At the RPBE level, H diffusion along the coincidence interface of Ru(0001) with β-Si3N4(0001) (matched at 25:3 surface cells, rotated by 30°, Si3N4 strained by 2.6% and 2.6%) (remark: the same calculation in r2SCAN missed its lab check; an idealized interface) shows an Em of interstitial H along [2-1-10] of 0.85 eV and an Em of interstitial H along [01-10] of 0.85 eV. According to r²SCAN, H diffusion along the Σ17 (410)[001] symmetric tilt grain boundary in fcc Cu (remark: this method missed its lab check) has an Em of interstitial H along [001] of 0.16 eV and an Em of interstitial H along [1-40] of 0.55 eV.